When the NbOI2-type monolayer TaOFCl oriented with F above and Cl below (energy-minimized from a polar starting model) is calculated with r²SCAN+rVV10 (remark: it has no polar well), the lattice constant along the metal-oxygen chain axis is 3.819 Å, the lattice constant along the halogen-bridged axis is 6.279 Å and the metal dimerization (long minus short metal-metal distance across the halogen bridges) is 0.697 Å.

When 1L-NbOI2 (NbOI2-type) (+4% strain along the halide-bridged axis only, chain axis clamped, geometry relaxed from a polar starting point) is calculated with PBEsol (remark: not checked against measurements; it has no polar well), the lattice constant along the metal-oxygen chain axis is 3.860 Å, the lattice constant along the halogen-bridged axis is 7.765 Å, the thickness between its outer atomic planes is 4.48 Å, the metal dimerization (long minus short metal-metal distance across the halogen bridges) is 1.293 Å, the 2D stress along the metal-oxygen chain axis (positive if tensile) is 0.24 N/m and the 2D stress along the halogen-bridged axis (positive if tensile) is 2.37 N/m.

When an NbOI2-type monolayer of ZrOF2 (relaxed from a polar start) is calculated with LDA (remark: not checked against measurements; it has no polar well), the lattice constant along the metal-oxygen chain axis is 3.935 Å, the lattice constant along the halogen-bridged axis is 6.646 Å, the thickness between its outer atomic planes is 2.55 Å and the metal dimerization (long minus short metal-metal distance across the halogen bridges) is 0.000 Å.

When the NbOI2-type monolayer NbOClBr oriented with Cl above and Br below (energy-minimized from a polar starting model) is calculated with LDA (remark: not checked against measurements), the lattice constant along the metal-oxygen chain axis is 3.817 Å, the lattice constant along the halogen-bridged axis is 6.754 Å, the thickness between its outer atomic planes is 4.00 Å, the metal dimerization (long minus short metal-metal distance across the halogen bridges) is 0.868 Å, the in-plane 2D polarization is 55 pC/m and the electrostatic potential step (vacuum above minus below) is -0.432 V.